Simulation summary

HSE06 on r2SCAN geometries predicts that an In atom (neighbours O at 2.08, 2.12, 2.16, 2.16 and 2.22 Å; nearest metal Ga at 2.89 Å; 4.59 Å from the defect) at an O vacancy (charge +1; the missing O was bonded to 1 In and 2 Zn; nearest metals Zn at 2.0 Å, In at 2.2 Å, Zn at 2.9 Å, Ga at 3.1 Å and Ga at 3.3 Å) in a-InGaZnO<sub>4</sub> at a low density of 5.24 g/cm³ (remark: not checked against measurements; a learned potential made the glass; it may ionize in a larger cell; this method's Ga and In couplings were 30 to 70% too small in two measured radicals; the isotropic part lacks core polarization; this form is never the stable one in HSE06) has an A<sub>iso</sub>(¹¹⁵In) of 566 MHz, a principal hyperfine parameter A<sub>ii</sub> of ¹¹⁵In (smallest in magnitude) of 562 MHz, an intermediate-magnitude principal value of the ¹¹⁵In hyperfine tensor of 562 MHz and a principal value of A(¹¹⁵In) with the largest magnitude of 576 MHz.
r2SCAN gives an In atom (neighbours O at 2.10, 2.13, 2.15, 2.24 and 2.32 Å; nearest metal Ga at 3.04 Å; 2.23 Å from the defect) with the most spin in its sphere at an O vacancy (charge +1; the missing O was bonded to 2 In and 2 Zn; nearest metals Zn at 2.2 Å, In at 2.2 Å, In at 2.3 Å, Zn at 2.5 Å and Zn at 3.5 Å) in amorphous indium gallium zinc oxide with an atomic ratio of In:Ga:Zn = 2:1:1 (remark: not checked against measurements; a learned potential made the glass; it may ionize in a larger cell; this method's Ga and In couplings were 30 to 70% too small in two measured radicals; the isotropic part lacks core polarization; this form is never the stable one in HSE06) an A<sub>iso</sub>(¹¹⁵In) of 1290 MHz, a principal hyperfine parameter A<sub>ii</sub> of ¹¹⁵In (smallest in magnitude) of 1263 MHz, an intermediate-magnitude principal value of the ¹¹⁵In hyperfine tensor of 1264 MHz and a principal value of A(¹¹⁵In) with the largest magnitude of 1345 MHz.
LAK on r2SCAN geometries predicts that an In atom (neighbours O at 2.05, 2.07, 2.16, 2.17 and 2.22 Å; nearest metal Zn at 2.91 Å; 4.12 Å from the defect) at interstitial H (charge 0; as H on metal; nearest metals Zn at 1.7 Å, In at 2.1 Å, In at 3.0 Å, In at 3.1 Å and In at 3.2 Å) in amorphous ternary oxide containing indium and zinc in a mole ratio of 5 to 1 (remark: a learned potential made the glass; the structure isn't a minimum in HSE06; the isotropic part lacks core polarization; this form is never the stable one in HSE06) has an A<sub>iso</sub>(¹¹⁵In) of -48.4 MHz, a principal hyperfine parameter A<sub>ii</sub> of ¹¹⁵In (smallest in magnitude) of -46.4 MHz, an intermediate-magnitude principal value of the ¹¹⁵In hyperfine tensor of -49.1 MHz and a principal value of A(¹¹⁵In) with the largest magnitude of -49.8 MHz.
HSE06 on r2SCAN geometries gives an In atom (neighbours O at 2.01, 2.08, 2.10, 2.10 and 2.24 Å; nearest metal Ga at 3.00 Å; 3.69 Å from the defect) at an O vacancy (charge +1; the missing O was bonded to 2 Ga; nearest metals Ga at 1.9 Å, Ga at 2.4 Å, Zn at 2.7 Å, Ga at 2.9 Å and Zn at 3.0 Å) in amorphous indium gallium zinc oxide with an atomic ratio of In:Ga:Zn = 1:4:1 (remark: not checked against measurements; a learned potential made the glass; this method's Ga and In couplings were 30 to 70% too small in two measured radicals; the isotropic part lacks core polarization; this form is never the stable one in HSE06) an A<sub>iso</sub>(¹¹⁵In) of 60.6 MHz, a principal hyperfine parameter A<sub>ii</sub> of ¹¹⁵In (smallest in magnitude) of 59.7 MHz, an intermediate-magnitude principal value of the ¹¹⁵In hyperfine tensor of 60.0 MHz and a principal value of A(¹¹⁵In) with the largest magnitude of 62.0 MHz.
r2SCAN predicts that an In atom (neighbours O at 2.06, 2.13, 2.18, 2.32 and 2.43 Å; nearest metal In at 3.18 Å; 6.34 Å from the defect) at an O vacancy (charge +1; the missing O was bonded to 1 In and 3 Zn; nearest metals Zn at 1.7 Å, In at 1.8 Å, Zn at 2.2 Å, Zn at 2.7 Å and In at 3.2 Å) in amorphous In-Zn oxide (In:Zn = 1:2) (remark: not checked against measurements; a learned potential made the glass; it may ionize in a larger cell; this method's Ga and In couplings were 30 to 70% too small in two measured radicals; the isotropic part lacks core polarization; this form is never the stable one in HSE06) has an A<sub>iso</sub>(¹¹⁵In) of 80.2 MHz, a principal hyperfine parameter A<sub>ii</sub> of ¹¹⁵In (smallest in magnitude) of 79.9 MHz, an intermediate-magnitude principal value of the ¹¹⁵In hyperfine tensor of 80.1 MHz and a principal value of A(¹¹⁵In) with the largest magnitude of 80.7 MHz.
HSE06 on r2SCAN geometries predicts that an In atom (neighbours O at 2.09, 2.17, 2.18, 2.22, 2.23 and 2.30 Å; nearest metal In at 3.22 Å; 7.03 Å from the defect) at an O vacancy holding one H (charge 0; as H on metal; the missing O was bonded to 2 In and 2 Ga; nearest metals Ga at 2.0 Å, In at 2.3 Å, Ga at 2.4 Å, In at 2.4 Å and Ga at 3.4 Å) in amorphous ternary oxide containing indium and gallium in a mole ratio of 3 to 1 (remark: not checked against measurements; a learned potential made the glass; it may ionize in a larger cell; this method's Ga and In couplings were 30 to 70% too small in two measured radicals; the isotropic part lacks core polarization; this form is never the stable one in HSE06) has an A<sub>iso</sub>(¹¹⁵In) of 55.8 MHz, a principal hyperfine parameter A<sub>ii</sub> of ¹¹⁵In (smallest in magnitude) of 55.3 MHz, an intermediate-magnitude principal value of the ¹¹⁵In hyperfine tensor of 55.5 MHz and a principal value of A(¹¹⁵In) with the largest magnitude of 56.7 MHz.
HSE06 on r2SCAN geometries gives an In atom (neighbours O at 2.15, 2.16, 2.20, 2.25, 2.25 and 2.27 Å; nearest metal Zn at 3.02 Å; 3.97 Å from the defect) at interstitial H (charge 0; as H on metal; nearest metals Zn at 1.6 Å, Zn at 1.9 Å, In at 2.4 Å, Zn at 3.1 Å and Zn at 3.2 Å) in amorphous In-Zn oxide (In:Zn = 1:1) (remark: a learned potential made the glass; the structure isn't a minimum in HSE06; this method's Ga and In couplings were 30 to 70% too small in two measured radicals; the isotropic part lacks core polarization; this form is never the stable one in HSE06) an A<sub>iso</sub>(¹¹⁵In) of -51.2 MHz, a principal hyperfine parameter A<sub>ii</sub> of ¹¹⁵In (smallest in magnitude) of -49.9 MHz, an intermediate-magnitude principal value of the ¹¹⁵In hyperfine tensor of -51.5 MHz and a principal value of A(¹¹⁵In) with the largest magnitude of -52.1 MHz.
HSE06 on r2SCAN geometries gives an In atom (neighbours O at 2.07, 2.07, 2.09, 2.21 and 2.41 Å; nearest metal Zn at 2.89 Å; 4.46 Å from the defect) at an O vacancy (charge +1; the missing O was bonded to 1 In and 3 Zn; nearest metals Zn at 1.6 Å, Zn at 1.9 Å, In at 2.5 Å, Zn at 3.2 Å and Zn at 3.5 Å) in amorphous indium gallium zinc oxide with an atomic ratio of In:Ga:Zn = 2:1:2 (remark: not checked against measurements; a learned potential made the glass; this method's Ga and In couplings were 30 to 70% too small in two measured radicals; the isotropic part lacks core polarization; this form is never the stable one in HSE06) an A<sub>iso</sub>(¹¹⁵In) of 68.2 MHz, a principal hyperfine parameter A<sub>ii</sub> of ¹¹⁵In (smallest in magnitude) of 67.0 MHz, an intermediate-magnitude principal value of the ¹¹⁵In hyperfine tensor of 67.1 MHz and a principal value of A(¹¹⁵In) with the largest magnitude of 70.5 MHz.
r2SCAN predicts that an In atom (neighbours O at 2.03, 2.16, 2.16, 2.16 and 2.20 Å; nearest metal In at 2.98 Å; 2.66 Å from the defect) at an O vacancy (charge +1; the missing O was bonded to 3 In; nearest metals In at 1.9 Å, In at 2.1 Å, In at 2.7 Å, Zn at 3.2 Å and In at 3.6 Å) in amorphous indium gallium zinc oxide with an atomic ratio of In:Ga:Zn = 3:1:1 (remark: not checked against measurements; a learned potential made the glass; this method's Ga and In couplings were 30 to 70% too small in two measured radicals; the isotropic part lacks core polarization; this form is never the stable one in HSE06) has an A<sub>iso</sub>(¹¹⁵In) of -17.1 MHz, a principal hyperfine parameter A<sub>ii</sub> of ¹¹⁵In (smallest in magnitude) of -16.4 MHz, an intermediate-magnitude principal value of the ¹¹⁵In hyperfine tensor of -17.1 MHz and a principal value of A(¹¹⁵In) with the largest magnitude of -17.9 MHz.
LAK on r2SCAN geometries gives an In atom (neighbours O at 2.08, 2.17, 2.18, 2.23, 2.26 and 2.31 Å; nearest metal Zn at 2.85 Å; 4.32 Å from the defect) at an O vacancy (charge +1; the missing O was bonded to 2 In and 2 Zn; nearest metals Zn at 2.0 Å, In at 2.3 Å, Zn at 2.5 Å, In at 2.9 Å and Zn at 3.3 Å) in amorphous ternary oxide containing indium and zinc in a mole ratio of 1 to 5 (remark: not checked against measurements; a learned potential made the glass; it may ionize in a larger cell; the isotropic part lacks core polarization; this form is never the stable one in HSE06) an A<sub>iso</sub>(¹¹⁵In) of 166 MHz, a principal hyperfine parameter A<sub>ii</sub> of ¹¹⁵In (smallest in magnitude) of 165 MHz, an intermediate-magnitude principal value of the ¹¹⁵In hyperfine tensor of 165 MHz and a principal value of A(¹¹⁵In) with the largest magnitude of 170 MHz.
HSE06 on r2SCAN geometries gives an In atom (neighbours O at 2.09, 2.12, 2.17, 2.22, 2.24 and 2.32 Å; nearest metal Ga at 3.21 Å; 3.74 Å from the defect) at an O vacancy holding one H (charge 0; as H on metal; the missing O was bonded to 1 In and 2 Ga; nearest metals In at 1.9 Å, Ga at 2.0 Å, Ga at 2.3 Å, Ga at 3.2 Å and Ga at 3.6 Å) in amorphous ternary oxide containing indium and gallium in a mole ratio of 1 to 5 (remark: not checked against measurements; a learned potential made the glass; this method's Ga and In couplings were 30 to 70% too small in two measured radicals; the isotropic part lacks core polarization; this form is never the stable one in HSE06) an A<sub>iso</sub>(¹¹⁵In) of -22.4 MHz, a principal hyperfine parameter A<sub>ii</sub> of ¹¹⁵In (smallest in magnitude) of -22.0 MHz, an intermediate-magnitude principal value of the ¹¹⁵In hyperfine tensor of -22.2 MHz and a principal value of A(¹¹⁵In) with the largest magnitude of -23.0 MHz.
HSE06 on r2SCAN geometries gives an In atom (neighbours O at 2.05, 2.12, 2.18, 2.21, 2.30 and 2.55 Å; nearest metal Ga at 3.15 Å; 5.31 Å from the defect) at an O vacancy holding one H (charge 0; as H on metal; the missing O was bonded to 1 In and 3 Ga; nearest metals Ga at 2.1 Å, In at 2.1 Å, Ga at 2.3 Å, Ga at 2.4 Å and Ga at 3.3 Å) in amorphous ternary oxide containing indium and gallium in a mole ratio of 1 to 2 (remark: not checked against measurements; a learned potential made the glass; this method's Ga and In couplings were 30 to 70% too small in two measured radicals; the isotropic part lacks core polarization; this form is never the stable one in HSE06) an A<sub>iso</sub>(¹¹⁵In) of 24.6 MHz, a principal hyperfine parameter A<sub>ii</sub> of ¹¹⁵In (smallest in magnitude) of 23.4 MHz, an intermediate-magnitude principal value of the ¹¹⁵In hyperfine tensor of 23.6 MHz and a principal value of A(¹¹⁵In) with the largest magnitude of 26.7 MHz.
r2SCAN predicts that an In atom (neighbours O at 2.08, 2.11, 2.16, 2.18 and 2.23 Å; nearest metal In at 3.30 Å; 2.34 Å from the defect) at an O vacancy (charge +1; the missing O was bonded to 4 In; nearest metals In at 2.2 Å, In at 2.3 Å, In at 2.4 Å, In at 2.5 Å and In at 3.2 Å) in amorphous In-Ga-Zn oxide (In:Ga:Zn = 4:2:3) (remark: not checked against measurements; a learned potential made the glass; it may ionize in a larger cell; this method's Ga and In couplings were 30 to 70% too small in two measured radicals; the isotropic part lacks core polarization; this form is never the stable one in HSE06) has an A<sub>iso</sub>(¹¹⁵In) of 452 MHz, a principal hyperfine parameter A<sub>ii</sub> of ¹¹⁵In (smallest in magnitude) of 441 MHz, an intermediate-magnitude principal value of the ¹¹⁵In hyperfine tensor of 442 MHz and a principal value of A(¹¹⁵In) with the largest magnitude of 473 MHz.
LAK on r2SCAN geometries gives an In atom (neighbours O at 2.04, 2.12, 2.16 and 2.49 Å; nearest metal Ga at 3.09 Å; 1.72 Å from the defect) with the most spin in its sphere at an O vacancy (charge +1; the missing O was bonded to 2 In and 1 Ga; nearest metals In at 1.7 Å, Ga at 1.8 Å, In at 2.5 Å, Ga at 2.9 Å and Zn at 3.0 Å) in amorphous indium gallium zinc oxide with an atomic ratio of In:Ga:Zn = 2:3:1 (remark: not checked against measurements; a learned potential made the glass; the isotropic part lacks core polarization; this form is never the stable one in HSE06) an A<sub>iso</sub>(¹¹⁵In) of 2060 MHz, a principal hyperfine parameter A<sub>ii</sub> of ¹¹⁵In (smallest in magnitude) of 1992 MHz, an intermediate-magnitude principal value of the ¹¹⁵In hyperfine tensor of 1995 MHz and a principal value of A(¹¹⁵In) with the largest magnitude of 2193 MHz.
r2SCAN gives an In atom (neighbours O at 2.12, 2.12, 2.12, 2.22, 2.22 and 2.33 Å; nearest metal Ga at 3.03 Å; 4.39 Å from the defect) at an O vacancy (charge +1; the missing O was bonded to 2 In, 1 Ga and 1 Zn; nearest metals Ga at 1.8 Å, In at 2.2 Å, In at 2.6 Å, Zn at 2.7 Å and Ga at 3.7 Å) in amorphous indium gallium zinc oxide with an atomic ratio of In:Ga:Zn = 3:1:2 (remark: not checked against measurements; a learned potential made the glass; it may ionize in a larger cell; this method's Ga and In couplings were 30 to 70% too small in two measured radicals; the isotropic part lacks core polarization; this form is never the stable one in HSE06) an A<sub>iso</sub>(¹¹⁵In) of 144 MHz, a principal hyperfine parameter A<sub>ii</sub> of ¹¹⁵In (smallest in magnitude) of 143 MHz, an intermediate-magnitude principal value of the ¹¹⁵In hyperfine tensor of 143 MHz and a principal value of A(¹¹⁵In) with the largest magnitude of 147 MHz.
LAK on r2SCAN geometries predicts that an In atom (neighbours O at 2.06, 2.09, 2.17, 2.17 and 2.46 Å; nearest metal Ga at 3.11 Å; 3.68 Å from the defect) at an O vacancy holding one H (charge 0; as H on metal; the missing O was bonded to 2 In and 1 Ga; nearest metals In at 1.9 Å, In at 2.0 Å, Ga at 2.7 Å, In at 3.4 Å and In at 3.6 Å) in amorphous In-Ga oxide (In:Ga = 2:1) (remark: not checked against measurements; a learned potential made the glass; it may ionize in a larger cell; the isotropic part lacks core polarization; this form is never the stable one in HSE06) has an A<sub>iso</sub>(¹¹⁵In) of 151 MHz, a principal hyperfine parameter A<sub>ii</sub> of ¹¹⁵In (smallest in magnitude) of 125 MHz, an intermediate-magnitude principal value of the ¹¹⁵In hyperfine tensor of 131 MHz and a principal value of A(¹¹⁵In) with the largest magnitude of 196 MHz.
LAK on r2SCAN geometries predicts that an In atom (neighbours O at 2.01, 2.11, 2.12, 2.20 and 2.57 Å; H at 2.21 Å; nearest metal In at 3.36 Å; 2.21 Å from the defect) at an O vacancy holding two H (charge +1; as H2; the missing O was bonded to 3 Ga; nearest metals Ga at 1.8 Å, Ga at 2.2 Å, Ga at 2.3 Å, Ga at 3.3 Å and In at 3.4 Å) in amorphous ternary oxide containing indium and gallium in a mole ratio of 1 to 1 (remark: not checked against measurements; a learned potential made the glass; it may ionize in a larger cell; the isotropic part lacks core polarization; this form is never the stable one in HSE06) has an A<sub>iso</sub>(¹¹⁵In) of 1124 MHz, a principal hyperfine parameter A<sub>ii</sub> of ¹¹⁵In (smallest in magnitude) of 1086 MHz, an intermediate-magnitude principal value of the ¹¹⁵In hyperfine tensor of 1090 MHz and a principal value of A(¹¹⁵In) with the largest magnitude of 1198 MHz.
LAK on r2SCAN geometries predicts that an In atom (neighbours O at 2.11, 2.12, 2.12, 2.14 and 2.15 Å; nearest metal Ga at 3.04 Å; 4.42 Å from the defect) at an O vacancy (charge +1; the missing O was bonded to 3 In and 1 Zn; nearest metals Zn at 1.9 Å, In at 2.1 Å, In at 2.2 Å, In at 2.8 Å and Zn at 3.0 Å) in amorphous In-Ga-Zn oxide (In:Ga:Zn = 5:1:3) (remark: not checked against measurements; a learned potential made the glass; it may ionize in a larger cell; the isotropic part lacks core polarization; this form is never the stable one in HSE06) has an A<sub>iso</sub>(¹¹⁵In) of 175 MHz, a principal hyperfine parameter A<sub>ii</sub> of ¹¹⁵In (smallest in magnitude) of 171 MHz, an intermediate-magnitude principal value of the ¹¹⁵In hyperfine tensor of 171 MHz and a principal value of A(¹¹⁵In) with the largest magnitude of 184 MHz.
LAK on r2SCAN geometries gives an In atom (neighbours O at 2.10, 2.11, 2.17, 2.17, 2.26 and 2.29 Å; nearest metal Ga at 2.93 Å; 5.03 Å from the defect) at an O vacancy holding one H (charge 0; as H on metal; the missing O was bonded to 1 In, 1 Ga and 1 Zn; nearest metals Zn at 1.8 Å, Ga at 1.8 Å, In at 2.5 Å, Ga at 3.1 Å and Zn at 3.2 Å) in amorphous indium gallium zinc oxide with an atomic ratio of In:Ga:Zn = 1:3:2 (remark: not checked against measurements; a learned potential made the glass; the isotropic part lacks core polarization; this form is never the stable one in HSE06) an A<sub>iso</sub>(¹¹⁵In) of 92.0 MHz, a principal hyperfine parameter A<sub>ii</sub> of ¹¹⁵In (smallest in magnitude) of 89.0 MHz, an intermediate-magnitude principal value of the ¹¹⁵In hyperfine tensor of 89.0 MHz and a principal value of A(¹¹⁵In) with the largest magnitude of 98.0 MHz.
LAK on r2SCAN geometries gives an In atom (neighbours O at 2.13, 2.14, 2.30, 2.33 and 2.35 Å; nearest metal Zn at 2.92 Å; 2.11 Å from the defect) with the most spin in its sphere at an O vacancy (charge +1; the missing O was bonded to 2 In and 2 Zn; nearest metals Zn at 2.0 Å, In at 2.1 Å, In at 2.3 Å, Zn at 2.4 Å and In at 3.2 Å) in amorphous In-Ga-Zn oxide (In:Ga:Zn = 1:1:2) (remark: not checked against measurements; a learned potential made the glass; the isotropic part lacks core polarization; this form is never the stable one in HSE06) an A<sub>iso</sub>(¹¹⁵In) of 2257 MHz, a principal hyperfine parameter A<sub>ii</sub> of ¹¹⁵In (smallest in magnitude) of 2198 MHz, an intermediate-magnitude principal value of the ¹¹⁵In hyperfine tensor of 2201 MHz and a principal value of A(¹¹⁵In) with the largest magnitude of 2373 MHz.
HSE06 on r2SCAN geometries predicts that an In atom (neighbours O at 2.07, 2.09, 2.16 and 2.51 Å; nearest metal Ga at 2.96 Å; 2.2 Å from the defect) at an O vacancy holding one H (charge 0; as H on metal; the missing O was bonded to 2 In, 1 Ga and 1 Zn; nearest metals Zn at 2.1 Å, In at 2.2 Å, In at 2.2 Å, Ga at 2.2 Å and Zn at 3.4 Å) in amorphous indium gallium zinc oxide with an atomic ratio of In:Ga:Zn = 2:1:3 (remark: not checked against measurements; a learned potential made the glass; this method's Ga and In couplings were 30 to 70% too small in two measured radicals; the isotropic part lacks core polarization; this form is never the stable one in HSE06) has an A<sub>iso</sub>(¹¹⁵In) of 1417 MHz, a principal hyperfine parameter A<sub>ii</sub> of ¹¹⁵In (smallest in magnitude) of 1336 MHz, an intermediate-magnitude principal value of the ¹¹⁵In hyperfine tensor of 1344 MHz and a principal value of A(¹¹⁵In) with the largest magnitude of 1571 MHz.
HSE06 on r2SCAN geometries predicts that an In atom (neighbours O at 2.19, 2.20, 2.21, 2.22, 2.24 and 2.33 Å; nearest metal Zn at 3.02 Å; 4.65 Å from the defect) at an O vacancy (charge +1; the missing O was bonded to 3 In and 1 Zn; nearest metals In at 2.2 Å, In at 2.2 Å, Zn at 2.7 Å, In at 2.8 Å and Zn at 3.7 Å) in amorphous indium gallium zinc oxide with an atomic ratio of In:Ga:Zn = 10:1:1 (remark: not checked against measurements; a learned potential made the glass; this method's Ga and In couplings were 30 to 70% too small in two measured radicals; the isotropic part lacks core polarization; this form is never the stable one in HSE06) has an A<sub>iso</sub>(¹¹⁵In) of 127 MHz, a principal hyperfine parameter A<sub>ii</sub> of ¹¹⁵In (smallest in magnitude) of 120 MHz, an intermediate-magnitude principal value of the ¹¹⁵In hyperfine tensor of 121 MHz and a principal value of A(¹¹⁵In) with the largest magnitude of 139 MHz.
HSE06 on r2SCAN geometries gives an In atom (neighbours O at 2.17, 2.17, 2.19, 2.21, 2.21 and 2.25 Å; nearest metal Zn at 2.96 Å; 7.25 Å from the defect) at an O vacancy (charge +1; the missing O was bonded to 2 Ga and 1 Zn; nearest metals Ga at 1.8 Å, Zn at 2.2 Å, Ga at 2.3 Å, Zn at 3.1 Å and Ga at 3.1 Å) in amorphous indium gallium zinc oxide with an atomic ratio of In:Ga:Zn = 1:3:6 (remark: not checked against measurements; a learned potential made the glass; it may ionize in a larger cell; this method's Ga and In couplings were 30 to 70% too small in two measured radicals; the isotropic part lacks core polarization; this form is never the stable one in HSE06) an A<sub>iso</sub>(¹¹⁵In) of 24.9 MHz, a principal hyperfine parameter A<sub>ii</sub> of ¹¹⁵In (smallest in magnitude) of 24.8 MHz, an intermediate-magnitude principal value of the ¹¹⁵In hyperfine tensor of 24.9 MHz and a principal value of A(¹¹⁵In) with the largest magnitude of 25.0 MHz.